Computed values

Compound & Symmetry & Case & Method & Remark & Surface energy γ [J m⁻²] \\
\hline
In6P5As(100) surface & C2 & 6.3 Å film & SevenNet-l3i5 (machine-learned potential) & - & 0.59 \\
Al3AsSb2(100) surface & I-4m2 & 4.3 Å film & PBEsol & - & 0.57 \\
Rb2WBr6(111) surface & Fm-3m & 17.9 Å film & optB88-vdW & doubtful: it includes the strain energy of another functional's geometry & 0.21 \\
Tl2MnSiSe4(100) surface & I-42m & 7.9 Å film & PBEsol & not the ground state & 0.19 \\
Ag2Cu3(101) surface & I4/mmm & 8.2 Å film & vdW-DF-cx & doubtful: it includes the strain energy of another functional's geometry & 1.82 \\
Ca2LaIr(010) surface & Pnma & 14.4 Å film & r2SCAN & - & 0.57 \\
HfNbIn(110) surface & I4mm & 12.5 Å film & PBEsol & - & 1.82 \\
FeCoPt4Ni4(110) surface & P4mm & 5.6 Å film & HSE06 & doubtful: it includes the strain energy of another functional's geometry & 1.89 \\
Hf5C4N(001) surface & I4/m & 6.9 Å film & PBEsol & - & 1.93 \\
Rb2TeBr4I2(101) surface & I4/m & 6.4 Å film & r2SCAN+rVV10 & - & 0.13 \\
Hf3Co2Au3 & P-62m & (10-10) surface, 6.0 Å film & vdW-DF-C09 & doubtful: it includes the strain energy of another functional's geometry & 2.90 \\
CdZnO2(010) surface & Pna2_1 & 10.3 Å film & LDA & doubtful: it includes the strain energy of another functional's geometry & 1.08 \\
La3Co3Sb(0001) surface & P6_3/m & 10.6 Å film & SevenNet-0 (machine-learned potential) & - & 0.74 \\
Ag2Cu5(11-20) surface & R-3m & 4.0 Å film & r2SCAN & - & 1.39 \\
Ti2MoGe6 & C222 & (001) surface, 6.7 Å film & SevenNet-0 (machine-learned potential) & - & 0.89 \\
Sc2IrCo(110) surface & Fm-3m & 8.9 Å film & r2SCAN & - & 1.96 \\
alpha-tungsten monoboride(100) surface & - & 7.8 Å film & r2SCAN & - & 3.81 \\
VCr5(010) surface & Cmmm & 12.0 Å film & MACE-MPA-0 (machine-learned potential) & - & 3.19 \\
Sr3Al2SnGe & Imm2 & (100) surface, 10.8 Å film & HSE06 & doubtful: it includes the strain energy of another functional's geometry & 0.91 \\
Mg3PtPd2(101) surface & P4/mmm & 11.5 Å film & SevenNet-l3i5 (machine-learned potential) & - & 1.30 \\
ScAgTe2 & R3m & (11-20) surface, 4.2 Å film & r2SCAN+rVV10+SOC & doubtful: it includes the strain energy of another functional's geometry & 0.42 \\
Ta5Pt & C2/m & (100) surface, 9.6 Å film & EAM (force field) & - & 2.54 \\
InAl2PSb2(11-20) surface & P3m1 & 10.7 Å film & MS-B86bl & doubtful: it includes the strain energy of another functional's geometry & 0.35 \\
CoPt2Cu4(100) surface & Immm & 4.0 Å film & PBEsol & - & 2.12 \\
ZrInSn & Cmcm & (001) surface, 4.2 Å film & HSE06 & doubtful: it includes the strain energy of another functional's geometry & 1.08 \\
In3Sn(111) surface & Pm-3m & 5.4 Å film & PBEsol & - & 0.42 \\
Ba2AuP(11-20) surface & R-3m & 18.5 Å film & HSEsol+SOC & doubtful: it includes the strain energy of another functional's geometry & 0.61 \\
BeCd3S4 & I-42m & (100) surface, 8.4 Å film & HSEsol & doubtful: it includes the strain energy of another functional's geometry & 1.19 \\
CaRh2GaGe(100) surface & P4/nmm & 4.1 Å film & PBEsol & - & 1.34 \\
strontium stannate(110) surface & Cmcm & 12.2 Å film & HSE06 & - & 1.04 \\
HfZrB4(11-20) surface & P6/mmm & 4.7 Å film & optB88-vdW & doubtful: it includes the strain energy of another functional's geometry & 3.57 \\
RaS2(010) surface & C2/c & 9.6 Å film & PBEsol & - & 0.54 \\